Simulation summary

reaction Ru(C2H5)Cp(CO)2(g) + 7 NH3(g) → Ru(s) + 7 HCN(g) + 2 CO(g) + 12 H2(g)
functional: r²SCAN+rVV10//rev-vdW-DF2
remark: this method missed its lab check, putting depositions too far uphill
reaction energy without zero-point or thermal corrections: 18.70 eV
Gibbs free energy of reaction at 200 °C and 1 bar partial pressure of each gas: 7.52 eV
Gibbs free energy of reaction at 300 °C and 1 bar partial pressure of each gas: 5.78 eV
Gibbs free energy of reaction at 400 °C and 1 bar partial pressure of each gas: 4.02 eV

the reaction Mo(PhMe)2(g) + 28/3 O3(g) → Mo(s) + 14 CO2(g) + 8 H2(g)
functional: RPBE//rev-vdW-DF2
remark: this method missed its lab check, putting depositions too far uphill
reaction energy without zero-point or thermal corrections: -68.86 eV
Gibbs free energy of reaction at 200 °C and 1 bar partial pressure of each gas: -76.93 eV
Gibbs free energy of reaction at 300 °C and 1 bar partial pressure of each gas: -78.41 eV
Gibbs free energy of reaction at 400 °C and 1 bar partial pressure of each gas: -79.89 eV

reaction Rh(acac)(CO)2(g) + 6 H2O(g) → Rh(s) + 3 CO2(g) + 4 CO(g) + 19/2 H2(g), acac: acetylacetonate
functional: RPBE//rev-vdW-DF2
remark: this method missed its lab check, putting depositions too far uphill
reaction energy without zero-point or thermal corrections: 6.53 eV
Gibbs free energy of reaction at 200 °C and 1 bar partial pressure of each gas: -1.03 eV
Gibbs free energy of reaction at 300 °C and 1 bar partial pressure of each gas: -2.19 eV
Gibbs free energy of reaction at 400 °C and 1 bar partial pressure of each gas: -3.37 eV